Within HISS, V_O defect in the interface region of Al₂O₃ on Al₀.₂₅Ga₀.₇₅N(0001) (3.0 Å into the amorphous Al2O3 from interface 1, the Ga face, (0001), of Al0.25Ga0.75N against Al2O3, at a site bonded to 4 Al) (remark: one site in one model; a lower structure may be missing; the same calculation in HSE06 missed its lab check) is found to have a transition level above valence band of Al0.25Ga0.75N (+2/+1) of 3.77 eV. Within HSE06, a dangling bond of N3≡Ga• type near the Si₃N₄ interface with both polar faces of Al₀.₂₅Ga₀.₇₅N (0.6 Å into the Al0.25Ga0.75N from interface 1, the metal face, (0001), of Al0.25Ga0.75N against Si3N4) (remark: one site in one model; the defect moves or rebonds away from this site; this method failed its lab check on Si and SiC) is found to have a transition level above valence band of Al0.25Ga0.75N (+1/-1) of 2.66 eV, a transition level below conduction band of Al0.25Ga0.75N (+1/-1) of 1.06 eV, a transition level above valence band of amorphous Si3N4 (+1/-1) of 1.92 eV and a transition level below conduction band of amorphous Si3N4 (+1/-1) of 2.53 eV.